Formula	System	Functional	Remark	Result
gaseous Mn(CF3)(CO)5	name: pentacarbonyl(trifluoromethyl)manganese	PBE0-D3(BJ)//ωB97X-D3(BJ)	not checked against measurements	electron affinity (adiabatic, anion in loosely held pieces) 1.17 eV; VDE of the anionic complex of weakly interacting fragments 3.06 eV
gaseous GaMe2(thf)	name: dimethyl(tetrahydrofuran)gallium	ωB97M-V//ωB97X-D3(BJ)	not checked against measurements	electron affinity (adiabatic, anion in loosely held pieces) 0.79 eV
gaseous HfCl2(NH3)	name: amminedichlorohafnium	PBE0-D3(BJ)//ωB97X-D3(BJ)	not checked against measurements	electron affinity (adiabatic, anion in loosely held pieces) 0.61 eV; VDE of the anionic complex of weakly interacting fragments 1.57 eV
gaseous NbF5(NCMe)	name: (acetonitrile)pentafluoroniobium	r2SCAN-D4//ωB97X-D3(BJ)	not checked against measurements; the ion may have a lower form	electron affinity (adiabatic, anion in loosely held pieces) 1.22 eV